r2SCAN+rVV10 gives PbBaSi$_2$O$_6$ (Cmcm, no. 63) a volumetric mass density of 5.35 g cm⁻³, an energy relative to competing phases of -20 meV per atom and an E$_{coh}$ per atom of 6.07 eV per atom. r²SCAN gives the (112) surface of NdMg2Ga4 (Immm) an E$_{vac}$ − E$_F$ of 3.96 eV.